r²SCAN + spin-orbit coupling predicts that holes in CdAsP [I212121] (remark: The undoped crystal's own electrons and holes change the coefficient by 10 μV/K or more up to 10¹⁸ per cm³ at 900 K, and the second set's often at heavier doping and lower temperature too. Those values hang on the gap, and on giving electrons and holes the same relaxation time. r2SCAN usually makes a gap too narrow. HSE06 gives these bands a gap of 1.16 eV) has a thermoelectric power at 600 K and a carrier density of 1e+18 cm⁻³ of 612 μV/K, a thermoelectric power at 600 K and a carrier density of 1e+19 cm⁻³ of 415 μV/K, a thermoelectric power at 600 K and a carrier density of 1e+20 cm⁻³ of 223 μV/K and a thermoelectric power at 600 K and a carrier density of 1e+21 cm⁻³ of 70 μV/K.